DFT results

crystal; space group; system; functional; remark; result
(001)-oriented polar orthorhombic HfO2 film (space group Pca2_1) between two short-circuited RhAl(110) electrodes; -; 8 cation planes thick, CsCl-type RhAl strained to fit the film, abrupt single-domain model, polarization counted from cubic fluorite, at the interface that the polarization points away from; r2SCAN+rVV10; not checked against measurements; "surface density of contacts between the film's O and the electrode's Al 10.2 per nm²; d_min(O_film–Al_electrode) 1.78 Å; mean contact distance between the film's oxygen and the electrode's aluminum atoms 1.89 Å; surface density of contacts between the film's O and the electrode's Rh 5.1 per nm²; d_min(O_film–Rh_electrode) 2.20 Å; mean contact distance between the film's oxygen and the electrode's rhodium atoms 2.26 Å"
gas-phase reaction GeH2Me2 → GeHMe2 + H; -; -; a collision-limit estimate on r2SCAN-D4//PBE0-D3(BJ); not checked against measurements; "upper limit of log10 k∞ (k∞ in s⁻¹) at 200 °C -21.0; upper limit of log10 k∞ (k∞ in s⁻¹) at 300 °C -14.3; upper limit of log10 k∞ (k∞ in s⁻¹) at 400 °C -9.6"
orthorhombic Pca2₁ HfO2; -; (001)-oriented film under -2% epitaxial (biaxial) strain, coherent switching in which polar and spacer layers interchange; PBEsol; not checked against measurements; "transition-state energy for polarization switching, relative to the initial polar state 83.0 meV per formula unit; P_s = ΔP/2 along the c axis 60.4 μC/cm2"
otherwise H-saturated Si(110) surface; -; band of the Si-H stretch of SiH3 bonded to Si (2 modes per cell) at the reacting site after the step Si2H6(g) → Si2H5* + H* (at two bonded surface atoms (bare Si and bare Si)), A_cell = 1.3 nm²; PBEsol; "not checked against measurements; the product may have lower forms; rough, from few k-points"; sum of the two in-plane components of the infrared intensity per cell 120 km/mol
reaction Co(SiH3)(CO)(g) + e⁻ → Co(CO)⁺(g) + SiH3⁻(g) + e⁻; -; -; r2SCAN-D4//ωB97X-D3(BJ); not checked against measurements; minimum energy thermochemically required for the reaction at 0 K 8.53 eV
bare W(110); -; "(cyclopentadienyl)tris(dimethylamido)hafnium adsorbed on a full inhibitor layer of (dimethylamino)trimethylsilane (bound by SiMe3(NMe2) → SiC5H14N* + ½ H2; 2.0 per nm²), less one molecule per cell,, 1.48 nm² cell"; rev-vdW-DF2//r2SCAN+rVV10; not checked against measurements; adsorption energy for molecular (undissociated) adsorption, negative if favourable -1.85 eV
isolated neutral Fe–Ga atom pair; -; lowest state identified, atoms colliding head-on, vs. initial relative kinetic energy; scalar-relativistic MP2; not checked against measurements; "distance of closest approach at 1 eV 1.913 Å; distance of closest approach at 100 eV 0.983 Å; distance of closest approach at 300 eV 0.760 Å"
alpha-quartz SiO2; -; Al_i, chemical potentials referenced to the elemental phases; HSE06; "a lower state may be missing; not checked against measurements"; "formation energy with the Fermi level at midgap 2.48 eV; ground-state defect charge for E_F − E_V = E_g/2 1 e; E_f(q = +3, E_F = E_VBM) -8.05 eV; E_f(q = +1, E_F = E_VBM) -1.43 eV; E_f(q = -1, E_F = E_VBM) 10.24 eV"
amorphous InGaZnO4 (cooled at 3 K/ps); -; "O atom (bonded to 2 In and 2 Zn; 3.58 Å from the defect) at an O vacancy (charge 0; the missing O was bonded to 1 Ga and 2 Zn; nearest metals Ga at 1.4 Å, Zn at 1.8 Å, Zn at 1.9 Å, Ga at 2.9 Å and Ga at 3.0 Å)"; r²SCAN; "such values missed their lab check; a learned potential made the glass"; "¹⁷O quadrupolar coupling constant C_Q -2.01 MHz; electric field gradient asymmetry parameter 0.76"
non-crystalline In–Ga–Zn oxide with [In]:[Ga]:[Zn] = 4:1:1; -; "O atom (neighbours Ga at 1.82 Å (which has 4 O), Zn at 1.85 Å (4 O), In at 2.22 Å (4 O); 3.37 Å from the defect) at an O vacancy (charge 0; the missing O was bonded to 3 In and 1 Ga; nearest metals Ga at 1.5 Å, In at 1.8 Å, In at 2.3 Å, In at 2.8 Å and In at 3.8 Å), 1 eV broadening, energies calibrated against the measured ZnO peak"; r2SCAN with a full core hole; "such values missed their lab check; a learned potential made the glass"; "X-ray absorption onset E_onset at the O K edge (0.25 Mb criterion) 531.82 eV; normalized first moment of the O K-edge XAS spectrum over 528–548 eV 538.81 eV; energy position of peak 1 of 6 in the O K-edge X-ray absorption near-edge structure 533.1 eV; O K-edge absorption peak energy (2nd of 6 peaks) 534.9 eV; O K-edge XANES peak position (peak 3 of 6) 536.7 eV; O K-edge XANES peak energy (peak 4 of 6) 538.7 eV"
beta-Ga2O3; C2/m; interstitial F; G0W0 from r2SCAN + r2SCAN relaxation energies; "a lower state may be missing; the guest may have taken a host atom's site; the host's gap may be too narrow; the carriers probably lie mostly on the host's atoms; not converged with the cell's size; not checked against measurements"; charge-state transition level (+/2+) referenced to the VBM 0.59 eV
F–Si bond cleavage in adsorbed SiF on Ir(111), leaving F* and Si*; -; -; harmonic transition-state theory on RPBE//rev-vdW-DF2; -; "log₁₀ of the forward rate constant k_f (s⁻¹) at 200 °C -10.2; log₁₀ of the forward rate constant k_f (s⁻¹) at 300 °C -6.1; log₁₀ of the forward rate constant k_f (s⁻¹) at 400 °C -3.3; lg(k_rev/s⁻¹) at 300 °C, site-normalised, unit coverages 11.6"
non-crystalline In–Ga–Zn oxide with [In]:[Ga]:[Zn] = 2:3:1; -; "In atom (bonded to 6 O; 2.64 Å from the defect) at interstitial H (charge +1; as a hydroxyl; nearest metals Ga at 2.6 Å, In at 2.6 Å, Ga at 2.7 Å, In at 2.8 Å and In at 3.0 Å)"; LAK on r2SCAN geometries; "such values missed their lab check, which had only other elements; a learned potential made the glass"; ¹¹⁵In nuclear quadrupole coupling constant (C_Q) 187 MHz
gaseous Lu(OH); -; name: hydroxolutetium; binary-encounter-Bethe (BEB) theory on Hartree-Fock orbitals with an ωB97M-V threshold; "not checked against measurements; Hartree-Fock's electronic state may differ from DFT's"; "electron-impact TICS at 50 eV 6.73 Å²; electron-impact TICS at 70 eV 6.83 Å²; electron-impact TICS at 100 eV 6.56 Å²; electron-impact TICS at 200 eV 5.37 Å²; electron-impact TICS at 500 eV 3.49 Å²; electron-impact TICS at 1000 eV 2.31 Å²"
2×2 Ga adatom structure of clean GaN(000-1); -; "reaction HCl(g) → Cl* + H* (dissociative adsorption; Cl goes to the Ga adatom and H to the N rest atom) at an adatom and the nearest rest atom (bare Ga and bare N), lateral cell area of 1.05 nm²"; r2SCAN+rVV10; -; zero-point energy correction to the reaction energy from the separated reactants to the product 0.18 eV
R3m InGaZnO4 with Sb substituted for 4% of the Ga atoms (4.9×10²⁰ cm⁻³); -; Ga and Zn on separate crystal planes, periodically arranged neutral dopants, cell fixed to the undoped r2SCAN one, spin-orbit interaction omitted; LAK on r2SCAN geometries; not checked against measurements; "VBM energy of the doped crystal relative to the pristine VBM, after alignment at the host cores -0.002 eV; VBM spectral weight 99 %; projection of the VBM state onto Sb 0.0 %"
P in place of one Al atom in the top plane of the Al/Ir-terminated IrAl(110) surface; -; -; r2SCAN+rVV10 on rescaled rev-vdW-DF2 geometries; the same calculation in rev-vdW-DF2 missed its lab check on pure metals; "substitutional impurity formation energy (μ_P set by gaseous PH3 minus 3/2 H2, μ_Al by bulk solid Al) 0.91 eV; E_seg (vs. equivalent site 4.4 Å deep, negative when this site is preferred) -2.01 eV"
uncovered (111) face of copper; -; "Al atom (in C3H11AlN; bonded to 2 H and N, and to 3 Cu of the surface) of reacted AlH3(NMe3) (split into C3H11AlN (on Cu) and H (on Cu)), adsorbed at an areal density of 1.14/nm²"; r2SCAN ΔSCF on r2SCAN+rVV10 geometries; "its lab check passed, but had no case like this; its calibration, in a metal, may not carry over; other products may be lower"; Al 2p3/2 core-level binding energy (CLBE, Fermi-level reference, aligned to one measured peak) 72.98 eV
Pt; Fm-3m; substitutional As on the Pt site at the (111) intrinsic stacking fault; r²SCAN; -; "Q_Bader(As), site nearest the fault plane 0.51 e; nearest-neighbour distance of As at the site closest to the fault plane 2.596 Å; Bader charge of As far from the fault 0.51 e; shortest interatomic distance to As at a site far from the fault 2.634 Å; relaxation volume far from the fault 1.2 Å^3"
CH3C(CH3)NCCH2 adsorbed on NiSi(111) exposing both Ni and Si atoms; -; -; rev-vdW-DF2; -; "shortest interfacial C–Ni bond, adsorbate C to surface Ni 2.03 Å; shortest interfacial C–Si bond, adsorbate C to surface Si 1.94 Å; shortest interfacial N–Si bond, adsorbate N to surface Si 1.79 Å; largest C-C bond length inside the adsorbate 1.53 Å; longest carbon-nitrogen bond length in the adsorbate 1.48 Å"
gas-phase reaction Al(CH3)3 + SiH3OSiOSiH3 → Al(Si(CH3)(OSiH3)2)(CH3)2; -; "second reactant: a molecular model of a twofold Si, which is a silylene; surface modeled: silica"; ωB97X-D3(BJ); the new group bends back onto the metal, which a surface may not allow; "Δ_rS(298 K, 1 bar) -186.7 J/(mol K); ZPE contribution to the enthalpy of reaction 11.6 kJ mol⁻¹"
clean (0001) facet of Ru; -; "reaction HfCpCl3 → C5H4Cl3Hf* + H* (by C-H scission; HfCpCl3 = trichloro(cyclopentadienyl)hafnium) at a full inhibitor layer of butanethiol (bound by BuSH → C4H9S* + ½ H2; 5.7 per nm²), less one molecule per cell,, slab cell with a surface area of 1.57 nm²"; r2SCAN+rVV10; an unconfirmed saddle; "TS bond length of the reacting C–H pair 1.55 Å; TS bond length of the reacting H–Ru pair 1.69 Å; TS bond length of the reacting C–Ru pair 2.10 Å"
α-SnO; P4/nmm; Sr_Sn, chemical potentials referenced to the elemental phases; r2SCAN+rVV10 with HSE06 band edges; "an unsure finite-size correction; not checked against measurements"; "formation energy with the Fermi level at midgap -3.13 eV; ground-state defect charge for E_F − E_V = E_g/2 0.00 e"
AlHF2 adsorbed on Rh(111); -; -; detailed balance with unit sticking on optB88-vdW//rev-vdW-DF2; "the same calculation in rev-vdW-DF2 missed its lab check on binding energies; a bond is so stretched that an adsorbate may be little more than its pieces"; "log10 of the rate constant for desorption in s⁻¹ at 200 °C -7.6; log10 of the rate constant for desorption in s⁻¹ at 300 °C -3.5; log10 of the rate constant for desorption in s⁻¹ at 400 °C -0.7"